CsCl-type YTl by r²SCAN -> bulk modulus 61 GPa
Ca2Pd3Si5 (space group Ibam) by r²SCAN -> bulk modulus 114 GPa
ScZr4Pt5Sn5 (space group R3m) by r²SCAN -> bulk modulus 140 GPa
La2TiIr4Ge3 (space group P-4m2, No. 115) by r²SCAN -> bulk modulus 159 GPa